* a-SiO2 with an OH site density of 4.1 sites/nm², reaction O-H* + MoO2Cl2 → O-MoO2Cl* + HCl at a full inhibitor layer of ethanol (bound by EtOH + OH* → C2H5O* + H2O; 3.4 per nm²), less one molecule per cell,, 1.45 nm² cell, gas at 10 Pa: transition-state theory on r2SCAN+rVV10 (remark: not checked against measurements; one patch of a glass that a learned potential made; the slab has a lower form; with estimated vibrations) log10 of the net rate per site in s⁻¹ at 250 °C, ignoring competing reactions 0.4, log10 of the net rate per site in s⁻¹ at 400 °C, ignoring competing reactions 0.2, log10 of the net rate per site in s⁻¹ at 550 °C, ignoring competing reactions 0.1